DFT results

MACE-MPA-0 (machine-learned potential) gives cubic NbTaCs2O6 [Fm-3m] a modulus of rigidity (Hill average) of 106.4 GPa, a VRH Young's modulus of 263.1 GPa, an elastic modulus C11 of 310.5 GPa, an elastic modulus C12 of 94.13 GPa, an elastic modulus C44 of 105.3 GPa and a Hill-averaged Poisson ratio of 0.236.